Simulation summary

gas-phase electron-impact dissociative ionization IrO2H2 + e⁻ → H⁺ + IrO2H + 2e⁻ by r2SCAN-D4//ωB97X-D3(BJ) (remark: not checked against measurements) → thermochemical onset at 0 K 15.63 eV